Calculations on a substitutional nitrogen impurity at the oxygen site (N_O) in alpha-aluminum(III) oxide (q = +5, N relaxed into a vacancy–N_i-like complex, phonon–electron scattering omitted, n_def = 1 × 10^20 cm^-3, directional avg.) with PBEsol (partly with r²SCAN force constants) + T-matrix and Boltzmann transport (remark: the same calculation in r2SCAN missed its lab check on dopants that give free carriers; the defect's scattering is probably a little low) yield a phonon thermal conductivity at 200 K of 36.9 W m⁻¹ K⁻¹, a phonon thermal conductivity at 400 K of 18.0 W m⁻¹ K⁻¹ and a phonon thermal conductivity at 600 K of 12.8 W m⁻¹ K⁻¹.

Calculations on TiI4 + Si2H6 → Ti(SiH3)I3 + SiH3I (silylation, gas phase) with ωB97X-D3(BJ) yield a ΔrS(298 K, 1 bar) of 20.7 J/(mol K) and a ZPE correction to ΔH_rxn of 1.4 kJ/mol.